Simulation summary

Q: What does r2SCAN give for a Si dangling bond (backed by three O) with Al in place of the Si near the interface of SiO2 on Si0.5Ge0.5(001) strained to Si (3.2 Å into the amorphous SiO2 from interface 2) (remark: one site in one model; shallow levels aren't counted)?
A: The stable charge across the gap of Si0.5Ge0.5 is 0.00 e.